Simulation summary

With r²SCAN molecular dynamics, we obtain for a recoiling Si atom in SiC (silicon carbide) [P63mc, hexagonal] (4H polytype, PKA on one of the inequivalent sites, coordinated by 4 C, 192-atom supercell at 0 K, recoil direction about 3° from [0001] and 3° from the direction to a bonded neighbor, impact parameter 0.1 Å with the C atom 1.9 Å ahead) a greatest kinetic energy of any other atom (after a recoil of 11.9 eV) of 5.3 eV, a greatest kinetic energy of any other atom (after a recoil of 14.3 eV) of 6.8 eV, a greatest kinetic energy of any other atom (after a recoil of 17.2 eV) of 8.6 eV, a greatest kinetic energy of any other atom (after a recoil of 20.6 eV) of 10.7 eV, a greatest kinetic energy of any other atom (after a recoil of 24.8 eV) of 13.6 eV and a greatest kinetic energy of any other atom (after a recoil of 29.7 eV) of 17.0 eV.
Calculations on a recoiling Al atom in AlF3 (aluminium fluoride) (α-AlF3, coordination 6 (F), 176-atom cell at 0 K, knock-on direction ≈3° from [0001] and 52° from the nearest bonded neighbour, miss distance 1.4 Å to the F atom 1.1 Å ahead) with r²SCAN molecular dynamics yield a greatest kinetic energy of any other atom (after a recoil of 8.29 eV) of 0.6 eV, a greatest kinetic energy of any other atom (after a recoil of 9.09 eV) of 0.6 eV, a greatest kinetic energy of any other atom (after a recoil of 9.95 eV) of 0.6 eV and a greatest kinetic energy of any other atom (after a recoil of 11.9 eV) of 0.7 eV.
With r²SCAN molecular dynamics, we obtain for a recoiling As atom in AlAs [F-43m] (bonded to 4 Al, 144-atom cell at 0 K, kicked along [-0.08 -1 -0.75], 33° from pointing at a bonded neighbour, on a line that passes 0.6 Å from the As atom 4.0 Å ahead) a greatest kinetic energy of any other atom (after a recoil of 20.6 eV) of 4.6 eV, a greatest kinetic energy of any other atom (after a recoil of 24.8 eV) of 5.3 eV, a greatest kinetic energy of any other atom (after a recoil of 29.7 eV) of 7.1 eV, a greatest kinetic energy of any other atom (after a recoil of 35.7 eV) of 9.8 eV, a greatest kinetic energy of any other atom (after a recoil of 42.8 eV) of 13.1 eV and a greatest kinetic energy of any other atom (after a recoil of 46.9 eV) of 15.1 eV.